Compound, Case, Theory, Remark, log10 of the reaction rate per free site (s⁻¹) from the gas at 1 Torr and 25 °C, log10 of the reaction rate per free site (s⁻¹) from the gas at 1 Torr and 250 °C, log10 of the reaction rate per free site (s⁻¹) from the gas at 1 Torr and 600 °C
"Si(100)-(2×1), with one Cl on each dimer atom", "etch step (*Si)2(*SiCl)Si• + CH3Cl(g) → (*Si)2(*SiCl)SiCl + CH3(g) (the dangling bond taking Cl from CH3Cl), 1.18 nm² cell", transition-state theory on RPBE//r2SCAN+rVV10, r2SCAN+rVV10 missed its lab check on barriers; semilocal DFT tends to lower or remove radicals' barriers, -4.7, -1.5, 0.5